DFT results

compound  symmetry  case  functional  remark  result
gallium nitride (GaN)  P6_3mc  H interstitial at the c-type screw TD, screw dislocation, b = [0001], line parallel to b, lowest-energy core configuration found, 1 defect per 10.4 Å of dislocation length  HSE06 on r2SCAN geometries  the same calculation in r2SCAN missed its lab check in Si  defect–dislocation binding energy at EF = EV + 1.36 eV, positive for attraction 2.10 eV; defect–dislocation binding energy at EF = EV + 3.07 eV, positive for attraction 3.44 eV
an O vacancy in amorphous InGaZnO4 of low density (4.75 g/cm³)  -  168-atom sample no. 7  HSE06 + transition-state theory with r2SCAN prefactors  a learned potential made the glass; not checked against measurements  log10 defect diffusivity (cm²/s), 100 °C, EF at conduction band minimum, trapping at q = 0 -31.6; log10 defect diffusivity (cm²/s), 200 °C, EF at conduction band minimum, trapping at q = 0 -25.5; log10 defect diffusivity (cm²/s), 300 °C, EF at conduction band minimum, trapping at q = 0 -21.5; log10 defect diffusivity (cm²/s), 400 °C, EF at conduction band minimum, trapping at q = 0 -18.7
hydrogenated amorphous silicon carbide (SiC:H) with 42% H (modelled as Si40C44H60)  -  reaction Si-C + H2O → Si-OH + H-C of one molecule with one Si-C bond, at one 1.9 Å bond picked as typical, with the attacked Si bonded to 4 C, and the leaving C to 2 H and 2 Si at angles of 106°, 108° and 109° to the bond  r2SCAN+rVV10  this method missed its lab check on reaction energies; the glass is a bond-switching model  reaction Gibbs energy at 25 °C and 1 bar partial pressure of each gas 1.41 eV; reaction Gibbs energy at 400 °C and 1 bar partial pressure of each gas 2.04 eV; reaction Gibbs energy at 900 °C and 1 bar partial pressure of each gas 2.84 eV
amorphous In-Ga-Zn-O (In:Ga:Zn = 3:2:1)  -  Ga atom (bonded to 4 O; to 5 O without the defect; 2.53 Å from the defect) at interstitial H (charge +1; as a hydroxyl; nearest metals Zn at 2.4 Å, Ga at 2.5 Å, In at 2.6 Å, In at 2.9 Å and Ga at 3.0 Å)  LAK on r2SCAN geometries  such values missed their lab check; a learned potential made the glass  ⁷¹Ga C_Q -14.4 MHz